According to PBEsol, AgCu3In2 (Amm2) ((001) plane strained biaxially by +1.2%) has an a-axis lattice constant of 4.636 angstrom, a unit-cell parameter b of 4.660 angstrom, a c of 8.753 angstrom, a D_calc of 9.276 g cm⁻³, a mean distance to the closest neighbouring atom of 2.670 angstrom and a smallest first-neighbour distance of silver of 2.636 angstrom.
At the PBEsol level, Ca2Cd2AlAs (P-6) shows an a-axis lattice constant of 7.435 angstrom, a c of 8.676 angstrom, a D_calc of 4.881 g cm⁻³, a mean distance to the closest neighbouring atom of 2.873 angstrom, a smallest first-neighbour distance of aluminum of 2.730 angstrom and a longest Al–X distance (X = first-shell neighbor) of 3.144 angstrom.